substitutional Cl at the O site in a-InGaZnO with In:Ga:Zn = 1:1:4, Fermi energy set to the CBM, with respect to ½Cl2 and ½O2 by HSE06 hybrid DFT (remark: a learned potential made the glass; not checked against measurements) => standard deviation of the defect formation energy across sites (q = +1) 0.67 eV
the gas-phase dissociation SiF2Cl2 → SiFCl2 + F by ωB97M-V//ωB97X-D3(BJ) (remark: not checked against measurements) => 0 K bond dissociation energy 6.78 eV
decomposition of surface-bound NH3 to surface-bound NH2 and H on Ir(111) with 7.8 coadsorbed NH per nm², supercell area of 1.03 nm² by r2SCAN+rVV10//rev-vdW-DF2 (remark: not checked against measurements) => surface reaction energy ΔE, each adsorbate in its own cell 0.26 eV
amorphous In-Ga-Zn oxide (In:Ga:Zn = 2:1:1), O atom (bonded to 3 In; 3.49 Å from the defect) at interstitial H (charge +1; as a hydroxyl; nearest metals Ga at 2.3 Å, Zn at 2.5 Å, In at 2.7 Å, Ga at 2.7 Å and Zn at 2.8 Å) by r2SCAN meta-GGA (remark: not checked against measurements; a learned potential made the glass; without the cell's charged background, about 0.2 eV higher per unit of positive charge; with the core hole its sign may differ) => initial-state O 1s core-level shift (CLS) from the mean O binding energy in the defect-free film -0.15 eV, defect-induced initial-state shift in the O 1s binding energy of the same atom 0.26 eV
gas-phase dissociative electron attachment e⁻ + PHMe2 → PHMe + CH3⁻ by ωB97M-V//ωB97X-D3(BJ) (remark: not checked against measurements) => thermochemical threshold at 0 K 3.06 eV
transition state of the gas-phase reaction Ru(tmm)(CO)2 + Si(OH)(CH3)(OSiH3)2 → RuH(OSi(CH3)(OSiH3)2)(tmm)(CO)2, triplet path; second reactant: a molecular model of a silanol beside a methyl; surface modeled: a low-k organosilicate; tmm: trimethylenemethane by ωB97X-D3(BJ) => imag. freq. (abs. value) 1244 cm⁻¹, sum of Hirshfeld atomic charges Σq over the fragment from reactant 1 0.26 e, net spin population on the first reactant fragment 1.72
bare Mo(110) surface, methanethiol adsorbed, in-plane cell area 1.12 nm², pressure of the gas 10 Pa by transition-state theory on optB88-vdW//r2SCAN+rVV10 (remark: not checked against measurements) => log10(θ) at adsorption-desorption equilibrium for the intact molecule, 250 °C, reactions ignored 0.0
surface reaction CH3CH2CH2CH2_ads → CH3CH2CH2CH_ads + H_ads on single-crystal Ru(0001) by r2SCAN+rVV10//rev-vdW-DF2 (remark: not checked against measurements) => surface reaction energy ΔE, each adsorbate in its own cell -0.44 eV